Computed values

According to r2SCAN, Rh2CuZn3 [Cmmm] has an elastic stiffness constant C44 of 108 GPa, an elastic stiffness constant C55 of 115 GPa and an elastic stiffness constant C66 of 48.1 GPa.

According to r2SCAN, Ti3Ta [Imm2] has an elastic stiffness constant C11 of 238 GPa, an elastic stiffness constant C12 of 82.7 GPa, an elastic stiffness constant C13 of 106 GPa, an elastic stiffness constant C22 of 207 GPa, an elastic stiffness constant C23 of 77.6 GPa and an elastic stiffness constant C33 of 180 GPa.

At the r2SCAN level, C2 P1 Te3 Y6 [C2/m, #12] shows an elastic stiffness constant C46 of 12.8 GPa.

According to r2SCAN, I1 La5 Sn3 [P6₃/mcm, #193] has an elastic stiffness constant C11 of 106 GPa, an elastic stiffness constant C12 of 38.5 GPa, an elastic stiffness constant C13 of 29.7 GPa, an elastic stiffness constant C33 of 70.9 GPa and an elastic stiffness constant C44 of 29.7 GPa.

At the r2SCAN+U level, Sr2YCu2NiO7 [Ima2] shows an elastic stiffness constant C11 of 192 GPa, an elastic stiffness constant C12 of 76.7 GPa, an elastic stiffness constant C13 of 73.4 GPa, an elastic stiffness constant C22 of 240 GPa, an elastic stiffness constant C23 of 89.4 GPa and an elastic stiffness constant C33 of 263 GPa.

According to r2SCAN, Ti3PdAl2C [Fd-3m] has an elastic stiffness constant C11 of 268 GPa, an elastic stiffness constant C12 of 116 GPa and an elastic stiffness constant C44 of 103 GPa.

At the r2SCAN level, Ni2 Zr1 [Cmcm, #63] shows an elastic stiffness constant C44 of 17.6 GPa, an elastic stiffness constant C55 of 110 GPa and an elastic stiffness constant C66 of 61.0 GPa.

At the r2SCAN level, La2NiPN [P21/m] shows an elastic stiffness constant C11 of 125 GPa, an elastic stiffness constant C12 of 68.9 GPa, an elastic stiffness constant C13 of 66.9 GPa, an elastic stiffness constant C22 of 187 GPa, an elastic stiffness constant C23 of 85.0 GPa and an elastic stiffness constant C33 of 159 GPa.